{"compound": "amorphous oxide with a metal composition of In:Ga:Zn = 3:1:1", "system": "O atom (bonded to 1 In, 1 Ga and 2 Zn; 2.65 Å from the defect) at interstitial H (charge -1; as a hydroxyl; nearest metals Ga at 2.4 Å, Zn at 2.7 Å, Ga at 2.8 Å, Zn at 2.8 Å and Zn at 3.0 Å)", "method": "LAK on r2SCAN geometries", "remark": "such values missed their lab check; a learned potential made the glass; it may ionize in a larger cell; metals trap two of the electrons, and in HSE06 such forms are almost never as stable as charge +1; includes a lasting rearrangement of the glass", "quadrupole coupling C_Q of ¹⁷O [MHz]": 2.73}
{"compound": "reaction C2H5* + O* → C2H4* + OH* on the Ir(111) surface", "method": "r2SCAN+rVV10//rev-vdW-DF2", "remark": "the same calculation in rev-vdW-DF2 missed its lab check", "activation barrier from the separately adsorbed reactants [eV]": 1.21}